{"compound": "beta-thulium disilicate", "method": "HSE06 hybrid DFT", "remark": "4f levels left out", "calculated smallest direct gap [eV]": 6.64}
{"compound": "MoScO4", "space_group": "Pbcn", "method": "r²SCANh", "calculated smallest direct gap [eV]": 1.34, "ρ_calc [g/cc]": 4.97, "formation energy with respect to competing phases [meV atom⁻¹]": 42}